According to ωB97M-V//ωB97X-D3(BJ), gaseous MoCp(OMe) (name: (cyclopentadienyl)(methoxo)molybdenum) has an energy change on structural relaxation of the cation after vertical ionization of -0.24 eV and an E(anion, optimized) − E(anion, neutral geometry) of -0.02 eV.
At the ωB97M-V//ωB97X-D3(BJ) level, gaseous SiCl2(NH2)2 (name: diaminodichlorosilane) shows an energy change on structural relaxation of the cation after vertical ionization of -0.89 eV.
At the ωB97M-V//ωB97X-D3(BJ) level, gaseous i-Si4H10 (name: isotetrasilane) shows an energy change on structural relaxation of the cation after vertical ionization of -0.90 eV.
According to ωB97M-V//ωB97X-D3(BJ), gaseous InPhCl2 (name: dichloro(phenyl)indium) has an energy change on structural relaxation of the cation after vertical ionization of -0.26 eV and an E(anion, optimized) − E(anion, neutral geometry) of -1.35 eV.
According to ωB97M-V//ωB97X-D3(BJ), gaseous InH2F (name: fluorodihydridoindium) has an energy change of the cation on relaxation from the neutral geometry (with rearrangement) of -3.22 eV and an E(anion, optimized) − E(anion, neutral geometry) of -0.56 eV.
At the ωB97M-V//ωB97X-D3(BJ) level, gaseous GeF2 (name: difluorogermylene) shows an energy change on structural relaxation of the cation after vertical ionization of -0.32 eV and an E(anion, optimized) − E(anion, neutral geometry) of -0.17 eV.
According to ωB97M-V//ωB97X-D3(BJ), gaseous CHF3 (name: trifluoromethane) has an energy change on structural relaxation of the cation after vertical ionization of -0.89 eV.
At the ωB97M-V//ωB97X-D3(BJ) level, gaseous P(CF3)2 (name: bis(trifluoromethyl)phosphorus) shows an energy change of the cation on relaxation from the neutral geometry (with rearrangement) of -2.14 eV and an E(anion, optimized) − E(anion, neutral geometry) of -0.25 eV.
According to ωB97M-V//ωB97X-D3(BJ), gaseous BH(OH)2 (name: dihydroxyborane) has an energy change on structural relaxation of the cation after vertical ionization of -0.89 eV.
According to ωB97M-V//ωB97X-D3(BJ), gaseous Al(OSiH3) (name: (siloxo)aluminium) has an energy change on structural relaxation of the cation after vertical ionization of -0.22 eV.
According to ωB97M-V//ωB97X-D3(BJ), gaseous BMe2(NEt2) (name: (diethylamino)dimethylborane) has an energy change on structural relaxation of the cation after vertical ionization of -0.42 eV.
According to ωB97M-V//ωB97X-D3(BJ), gaseous GaMe2(SiH3) (name: dimethyl(silyl)gallium) has an energy change on structural relaxation of the cation after vertical ionization of -0.88 eV.
According to ωB97M-V//ωB97X-D3(BJ), gaseous RuH2(PF3)4 (name: dihydridotetrakis(trifluorophosphine)ruthenium) has an energy change on structural relaxation of the cation after vertical ionization of -1.40 eV.
According to ωB97M-V//ωB97X-D3(BJ), gaseous RuH(CO) (name: carbonylhydridoruthenium) has an energy change on structural relaxation of the cation after vertical ionization of -0.21 eV.
According to ωB97M-V//ωB97X-D3(BJ), gaseous SiMe3(StBu) (name: (tert-butanethiolato)trimethylsilane) has an energy change on structural relaxation of the cation after vertical ionization of -0.29 eV.
According to ωB97M-V//ωB97X-D3(BJ), gaseous BH(NMe2)2 (name: bis(dimethylamino)borane) has an energy change on structural relaxation of the cation after vertical ionization of -0.08 eV.